Formula  Case  Theory  Remark  Ga 2p core-level binding energy shift relative to the Ga average in the defect-free film [eV]
amorphous InGaZnO$_4$ quenched at 3 K/ps  Ga atom (neighbours O at 1.82, 1.85, 1.85 and 1.88 Å; nearest metal Zn at 2.85 Å), melt-quench model no. 5, without defects  HSE06 ΔSCF on r2SCAN geometries  not checked against measurements; a learned potential made the glass  0.00